Calculations on Al3AgTi2 (Cmmm) (+0.75% biaxial strain in the (010) plane) with PBEsol+DMFT yield a calculated band gap of 0.0 eV.
With r2SCAN0, we obtain for Sc2Se3 (Fddd) a calculated band gap of 2.2 eV. Experimentally, it has a band gap of 2.13 eV.